Simulation summary

Within GGA-PBEsol, Ge at the As position in NiAs-type AlAs (1 in 36) is found to have a substitutional energy of 1.00 eV.
Within SevenNet-0 (machine-learned potential), tetragonal Bi3Nd2SbO8I2 (I4mm) is found to have a compression modulus of 52 GPa.
The (100) surface of RbCaCl3 (P4/mbm) (11.1 Å film) was studied in WC, where its computed E_g equals 5.10 eV.
Within r²SCAN, tetragonal Mn3TaTi2 (P4/mmm) is found to have a cell volume per atom of 13.4 Å^3/atom.
Within r²SCAN, triclinic GaAl3La4O12 (P-1) (remark: doubtful: the cell is unstable against strain in DFT) is found to have a compression modulus of 197 GPa.
Ag at the In position in CuAu-type InCuS2 (1 in 8) was studied in GGA-PBEsol, where its substitutional energy equals 1.59 eV.
K3ZnF6 (I4/m) was studied in vdW-DF3-opt1, where its electronic DOS in a window of about ±0.4 eV centered on the Fermi energy equals 0.595 states/eV per atom.
Within r2SCAN+D3(BJ), a neutral Sb vacancy (site 1 of 3) in monoclinic Sb3AsTe3 (C2/m) (42-atom cell, from the pure elements) is found to have a formation energy of 1.51 eV.